Computed values

When SnO₂ glass is calculated with r2SCAN+rVV10 (remark: a learned potential made the glass), the harmonic lattice specific heat CV at 500 K is 0.441 J/(g K) and the harmonic lattice specific heat CV at 600 K is 0.456 J/(g K).
We ran r2SCAN+rVV10 on amorphous Hf58La28Si8Ba6 oxide (remark: a learned potential made the glass) and found that its harmonic lattice specific heat CV at 100 K is 0.137 J/(g K), its harmonic lattice specific heat CV at 150 K is 0.196 J/(g K), its harmonic lattice specific heat CV at 200 K is 0.241 J/(g K), its harmonic lattice specific heat CV at 250 K is 0.274 J/(g K), its harmonic lattice specific heat CV at 300 K is 0.298 J/(g K) and its harmonic lattice specific heat CV at 400 K is 0.328 J/(g K).
We ran r2SCAN+rVV10 on amorphous Ti74Ta19Ba7 oxide (remark: a learned potential made the glass) and found that its harmonic lattice specific heat CV at 500 K is 0.596 J/(g K) and its harmonic lattice specific heat CV at 600 K is 0.618 J/(g K).
When Hf–Ti–O glass (25.7 at.% Hf, 7.7 at.% Ti and 66.7 at.% O) is calculated with r2SCAN+rVV10 (remark: a learned potential made the glass), the harmonic lattice specific heat CV at 100 K is 0.126 J/(g K), the harmonic lattice specific heat CV at 150 K is 0.191 J/(g K), the harmonic lattice specific heat CV at 200 K is 0.243 J/(g K), the harmonic lattice specific heat CV at 250 K is 0.282 J/(g K), the harmonic lattice specific heat CV at 300 K is 0.311 J/(g K) and the harmonic lattice specific heat CV at 400 K is 0.348 J/(g K).
We ran r2SCAN+rVV10 on AsSbSeS glass (atomic ratio As:Sb:Se:S = 49:16:13:22) (remark: a learned potential made the glass) and found that its harmonic lattice specific heat CV at 100 K is 0.223 J/(g K), its harmonic lattice specific heat CV at 150 K is 0.272 J/(g K), its harmonic lattice specific heat CV at 200 K is 0.297 J/(g K), its harmonic lattice specific heat CV at 250 K is 0.311 J/(g K), its harmonic lattice specific heat CV at 300 K is 0.319 J/(g K) and its harmonic lattice specific heat CV at 400 K is 0.327 J/(g K).
When amorphous Ta31Ti27Zr27Y15 oxide is calculated with r2SCAN+rVV10 (remark: a learned potential made the glass), the harmonic lattice specific heat CV at 500 K is 0.484 J/(g K) and the harmonic lattice specific heat CV at 600 K is 0.501 J/(g K).
We ran r2SCAN+rVV10 on GeSiSeS glass (atomic ratio Ge:Si:Se:S = 16:24:16:44) (remark: a learned potential made the glass) and found that its harmonic lattice specific heat CV at 500 K is 0.521 J/(g K) and its harmonic lattice specific heat CV at 600 K is 0.530 J/(g K).
We ran r2SCAN+rVV10 on Si–O–Ca–Mg–Na–Li glass (21.2 at.% Si, 57.9 at.% O, 6.7 at.% Ca, 3.6 at.% Mg, 8.1 at.% Na and 2.4 at.% Li) (remark: a learned potential made the glass) and found that its harmonic lattice specific heat CV at 500 K is 0.995 J/(g K) and its harmonic lattice specific heat CV at 600 K is 1.05 J/(g K).
When amorphous Al80P20 oxide is calculated with r2SCAN+rVV10 (remark: a learned potential made the glass), the harmonic lattice specific heat CV at 100 K is 0.239 J/(g K), the harmonic lattice specific heat CV at 150 K is 0.402 J/(g K), the harmonic lattice specific heat CV at 200 K is 0.546 J/(g K), the harmonic lattice specific heat CV at 250 K is 0.666 J/(g K), the harmonic lattice specific heat CV at 300 K is 0.763 J/(g K) and the harmonic lattice specific heat CV at 400 K is 0.903 J/(g K).
When amorphous Ge16Si11P6Se67 is calculated with r2SCAN+rVV10 (remark: a learned potential made the glass), the harmonic lattice specific heat CV at 100 K is 0.221 J/(g K), the harmonic lattice specific heat CV at 150 K is 0.272 J/(g K), the harmonic lattice specific heat CV at 200 K is 0.301 J/(g K), the harmonic lattice specific heat CV at 250 K is 0.318 J/(g K), the harmonic lattice specific heat CV at 300 K is 0.329 J/(g K) and the harmonic lattice specific heat CV at 400 K is 0.341 J/(g K).
We ran r2SCAN+rVV10 on AsSbS glass (atomic ratio As:Sb:S = 29:35:36) (remark: a learned potential made the glass) and found that its harmonic lattice specific heat CV at 500 K is 0.321 J/(g K) and its harmonic lattice specific heat CV at 600 K is 0.323 J/(g K).
We ran r2SCAN+rVV10 on Si–P–O glass (25.1 at.% Si, 7.1 at.% P and 67.8 at.% O) (remark: a learned potential made the glass) and found that its harmonic lattice specific heat CV at 500 K is 0.963 J/(g K) and its harmonic lattice specific heat CV at 600 K is 1.03 J/(g K).